Simulation summary

CsCl-type YbAg was studied in DFT-PBEsol, where its twice the first moment of the Eliashberg function α²F(ω) equals 15 meV², its logarithmic average phonon frequency ω_log equals 7.6 meV and its superconducting thermodynamic critical field Bc at T = 0 K equals 0 mT.

Within DFT-PBEsol, PtCd3 (I4/mmm, #139) is found to have a twice the first moment of the Eliashberg function α²F(ω) of 35 meV² and a logarithmic average phonon frequency ω_log of 8.7 meV.

Within DFT-PBEsol, Hf2TlC (P63/mmc, #194) is found to have a twice the first moment of the Eliashberg function α²F(ω) of 153 meV² and a logarithmic average phonon frequency ω_log of 17.6 meV.

Ca3Zn (Cmcm, #63) was studied in DFT-PBEsol, where its twice the first moment of the Eliashberg function α²F(ω) equals 41 meV² and its logarithmic average phonon frequency ω_log equals 9.1 meV.